LC-ωPBE-D3(BJ)/SMD//B3LYP-D4 gives Si–H cleavage through H$_{3}$PO$_{4}$-assisted water attack on Si(OH)$_{3}$-H in aqueous solution (1 M etchant, 3 more waters treated explicitly, associative channel) (remark: this method missed its lab check; in ωB97M-V/SMD it lies below a neighboring minimum, so is no barrier from that side) a Gibbs energy of the first transition state relative to the separated reactants (Si-O forms, 25 °C) of 60.5 kJ/mol. DD-r²SCAN predicts that a vacancy–Sc defect pair (V$_{\mathrm{C}}$–Sc$_{\mathrm{Si}}$) in 4H-SiC (lowest-energy configuration for each charge state) (remark: not checked against measurements) has a lowest principal value of the elastic dipole (positive if it expands the crystal) (charge 0) of 0.3 eV, a middle principal value of the elastic dipole (positive if it expands the crystal) (charge 0) of 8.2 eV and a highest principal value of the elastic dipole (positive if it expands the crystal) (charge 0) of 13.5 eV. rev-vdW-DF2 gives the band of the symmetric N-H stretch of hydrogen-bonded NH2 bonded to Si (one mode per cell) at the reacting site after the step N-H* + SiMe3(NMe2) → N-SiMe3* + HNMe2 on Si$_{3}$N$_{4}$ (amorphous, surface NH$_{2}$: 4.3 nm⁻², surface NH: 4.3 nm⁻²) (1.2 nm² supercell) (remark: not checked against measurements; one small patch, and a learned potential made the glass; the product may have lower forms) an infrared intensity (per cell, field normal to the surface) of 0.4 km/mol. PBEsol ΔSCF on r²SCAN geometries predicts that an added O atom (bonded to 2 Ti at 1.81 to 1.82 Å with an angle of 102°; 1.8 Å into the amorphous Ta2O5 from the electrode's outer plane) at interstitial O (1.8 Å into the amorphous Ta2O5 from the electrode's outer plane) in a stack of TiN(001)/a-Ta$_{2}$O$_{5}$/TiN(001) stack with 5.2 extra O atoms per nm² (remark: atoms' shifts narrowly missed their lab check; one small model of the interface; includes a wider rearrangement of the stack; atoms move off their sites; the shift's zero is unsure by a few tenths of an eV) has a core-level O 1s binding-energy shift (relative to the mean line 3 to 5.5 Å from the metal in the amorphous Ta2O5 without the defect) of -0.93 eV, an initial-state part of the O 1s shift (relative to the mean line 3 to 5.5 Å from the metal in the amorphous Ta2O5 without the defect) of -0.08 eV and a final-state (screening) part of the O 1s shift (relative to the mean line 3 to 5.5 Å from the metal in the amorphous Ta2O5 without the defect) of -0.85 eV. LAK on r²SCAN geometries predicts that a Zn atom (bonded to 4 O; 2.68 Å from the defect) at interstitial H (charge +1; as a hydroxyl; nearest metals Zn at 2.4 Å, Zn at 2.4 Å, Zn at 2.4 Å, Zn at 2.7 Å and Ga at 2.7 Å) in amorphous GaZnO_x (Ga/Zn = 1/1) (remark: such values missed their lab check; a learned potential made the glass) has a quadrupole coupling C_Q of ⁶⁷Zn of -27.9 MHz. HSE06 on r²SCAN+rVV10 geometries gives wurtzite BeO with Mg on 8.33% of the cation sites (stress-free, one quasi-random Be44Mg4O48 cell, lowest unconstrained path found for polarization reversal in 48 formula units) (remark: not checked against measurements) a switching barrier of 40.9 meV per formula unit. harmonic transition-state theory on optB88-vdW//rev-vdW-DF2 gives the reaction HCOOH* → CHOH* + O* on Ru(0001) precovered with 2.9 TMM per nm² (1.02 nm² cell, tmm: trimethylenemethane) (remark: the same calculation in rev-vdW-DF2 missed its lab check on clean surfaces' barriers; the barrier may be too high, as the path starts above the reactants' lowest state) a log10 of the forward rate constant in s⁻¹ (200 °C) of 2.0, a log10 of the forward rate constant in s⁻¹ (300 °C) of 3.9, a log10 of the forward rate constant in s⁻¹ (400 °C) of 5.3 and a log10 of the reaction probability per collision from the gas (300 °C, if the layer doesn't block it) of -9.8. r²SCAN+rVV10//rev-vdW-DF2 predicts that SiClF on Si-terminated HfSi(210) (b < c < a setting) (remark: the same calculation in rev-vdW-DF2 missed its lab check) has a formation energy (against HF(g), SiH4(g), HCl(g) and H2(g)) of -2.98 eV. DFT-r2SCAN predicts that an O atom (bonded to 2 In, 1 Ga and 1 Zn; 3.85 Å from the defect) at interstitial H (charge +1; as a hydroxyl; nearest metals In at 2.5 Å, In at 2.6 Å, In at 2.6 Å, In at 2.7 Å and Ga at 2.8 Å) in amorphous In-Ga-Zn oxide (In:Ga:Zn = 4:1:1) (remark: such values missed their lab check; a learned potential made the glass) has a quadrupole coupling C_Q of ¹⁷O of -3.39 MHz and a field-gradient asymmetry η of 0.75. r²SCAN+rVV10 predicts that (111)-oriented polar orthorhombic HfO$_{2}$ (space group Pca2_1) between short-circuited (0001)-oriented ruthenium electrodes (10 cation planes thick, hcp Ru strained to fit the film, abrupt single-domain model, polarization counted from cubic fluorite, at the interface that the polarization points toward) (remark: not checked against measurements) has an areal density of contacts from the film's O to the electrode's Ru of 6.7 per nm², a shortest length of contacts from the film's O to the electrode's Ru of 2.05 Å, a mean length of contacts from the film's O to the electrode's Ru of 2.10 Å, an areal density of contacts from the film's Hf to the electrode's Ru of 31.2 per nm², a shortest length of contacts from the film's Hf to the electrode's Ru of 2.97 Å and a mean length of contacts from the film's Hf to the electrode's Ru of 3.35 Å. HSE06-D3(BJ)//r²SCAN+rVV10 gives the ligand transfer F* + AlCl(CH3)2 → CH3* + AlFCl(CH3), which hands CH3 to a top Zr atom (originally bonded to 6 F) on β-ZrF$_{4}$($\bar{1}$11) slab (surface unit cell of 1.80 nm²) (remark: r2SCAN+rVV10 missed its lab check on barriers; a higher saddle may lie on the way; a lower path may exist; the barrier may be largely the molecule's release from another site) an activation barrier (from the adsorbed state) of 0.53 eV, a transition-state energy (relative to the separated reactants) of -0.73 eV and a reverse barrier (from the adsorbed products) of 0.43 eV. r²SCAN+rVV10 with HSE06 band edges gives interstitial Na in rock-salt PbSe (space group Fm-3m) (remark: a lower state may be missing; this method missed its lab check) a highest stable charge of 1 e and a lowest stable charge of 0.00 e. rev-vdW-DF2 gives Al(C2H5)2(dmap) adsorbed on Al/Cu-terminated θ-CuAl2(101) (dmap: 1-dimethylamino-2-propoxide) (remark: this method missed its lab check) an adsorption energy (negative if bound) of -1.60 eV and a formation energy (against Al(s), CH4(g), H2O(g), NH3(g) and H2(g)) of 4.19 eV. LC-ωPBE-D3(BJ)/SMD//B3LYP-D4 with no outer waters predicts that the aqueous half-reaction [GeCl2(OH)2(H2O)] + 2 H⁺ + 2 e⁻ ⇌ [GeCl2(H2O)] + 2 H2O (remark: the same calculation in ωB97M-V/SMD missed its lab check; the method's mean absolute error on like measurements is 0.44 V) has a standard reduction potential vs SHE of -0.10 V. r²SCAN+rVV10 gives the reaction SiH4 → SiH3* + H* (dissociative adsorption) on bare Co(0001) facet (surface cell area 0.84 nm²) (remark: this method missed its lab check on barriers; no saddle was found; the barrier from the intact adsorbed state is unknown) an activation barrier (from the start of the path) of 0.00 eV. LAK on r²SCAN geometries gives an O atom (bonded to 2 In and 1 Ga; 3.57 Å from the defect) at interstitial H (charge -1; as a hydroxyl; nearest metals In at 2.5 Å, In at 2.5 Å, In at 2.8 Å, In at 3.0 Å and In at 3.3 Å) in amorphous InGaO_x (In/Ga = 3/1) (remark: such values missed their lab check; a learned potential made the glass; it may ionize in a larger cell; metals trap two of the electrons, and in HSE06 such forms are almost never as stable as charge +1; includes a lasting rearrangement of the glass) a quadrupole coupling C_Q of ¹⁷O of 5.16 MHz. optB86b-vdW on r²SCAN geometries predicts that Cd impurity in tetragonal MoSi$_{2}$ (space group I4/mmm) (element-rich limits at μ$_{i}$ = μ$_{i}$(pure element) or where a vacancy formation energy reaches zero, other compounds neglected) (remark: not checked against measurements; may not be converged with the cell's size; a lower, disordered structure isn't counted; this route is in doubt) has an equilibrium activation energy of diffusion as an interstitial, from its most stable site (Mo-rich) of 6.18 eV and an equilibrium activation energy of diffusion as an interstitial, from its most stable site (Si-rich) of 5.49 eV. HSE06 on r²SCAN geometries predicts that an O atom (bonded to 3 Ga; 2.92 Å from the defect) at an O vacancy holding two H (charge +2; as one H on metal and a hydroxyl; the missing O was bonded to 1 In, 1 Ga and 1 Zn; nearest metals Ga at 2.1 Å, Zn at 2.2 Å, In at 2.7 Å, Ga at 2.8 Å and Zn at 3.1 Å) in amorphous phase of In-Ga-Zn-O with 1:4:1 cation stoichiometry (remark: such values missed their lab check; a learned potential made the glass; the sign means little, as η is near 1) has a quadrupole coupling C_Q of ¹⁷O of 3.93 MHz. DFT-PBEsol gives polar orthorhombic (Pca21) Hf0.5Zr0.5O2 with Sr on 3.12% of the cation sites and Ta on 6.25% of the cation sites (stress-free, one quasi-random Zr15Hf14Ta2SrO64 cell, single domain, axis 1 the long one and 3 along the polarization as counted from fluorite) (remark: not checked against measurements) a piezoelectric constant e33 of -1.42 C/m², a piezoelectric constant e31 of -1.66 C/m², a piezoelectric constant e32 of -1.57 C/m², a piezoelectric constant e15 of -0.21 C/m² and a piezoelectric constant e24 of 0.79 C/m². DFT-PBEsol predicts that the Si interstitial (Si$_{\mathrm{i}}$) in monoclinic Ga$_{2}$O$_{3}$ (charge state +4) (remark: rough, as a distortion around the defect is nearly unstable) has an on-site force constant of Si (softest direction) of 36.7 eV/Å², an on-site force constant of Si (intermediate direction) of 38.6 eV/Å² and an on-site force constant of Si (stiffest direction) of 45.6 eV/Å². r²SCAN+rVV10 gives wurtzite AlN with Ga on 4.17% of the cation sites and Gd on 4.17% of the cation sites (stress-free, one quasi-random Al44Ga2Gd2N48 cell, uniform polarization reversal through the layered hexagonal structure) (remark: not checked against measurements) a switching barrier of 246.9 meV per formula unit and an energy of the reversed state relative to the start, with the dopants left in place of 0.9 meV per formula unit. rev-vdW-DF2 predicts that SiH$_{2}$I$_{2}$ on Si-terminated TaSi$_{2}$(10$\bar{1}$2) with 11.8 preadsorbed Si atoms per nm² (1.53 nm² surface supercell) (remark: this method missed its lab check on clean surfaces; an adsorbed state may be short-lived; it may split as it lands; it binds differently on the clean surface) has a change in adsorption energy from the clean surface (positive if weaker) of 0.46 eV. HSE06 on r²SCAN+rVV10 geometries gives antipolar orthorhombic (Pbca) Hf0.5Zr0.5O2 with S on 1.56% of the anion sites (zero stress, one Hf$_{16}$Zr$_{16}$O$_{63}$S special quasirandom structure (SQS)) (remark: not checked against measurements) an energy relative to the polar Pca21 phase of -13.1 meV per formula unit. HSE06 on r²SCAN+rVV10 geometries gives ZrO$_{2}$ (polar orthorhombic Pca2₁) doped with Er on 6.25% of the cation sublattice and charge-balanced by vacancies on 1.56% of O sites (on a (111) polar-phase template at -2% epitaxial strain, in its own energetically favored orientation, one Zr$_{30}$Er$_{2}$O$_{63}$ quasirandom configuration) (remark: not checked against measurements; 4f levels left out) a highest filled level relative to the polar Pca21 film's (aligned at the anions) of 0.00 eV and a lowest empty level relative to the polar Pca21 film's (aligned at the anions) of 0.00 eV.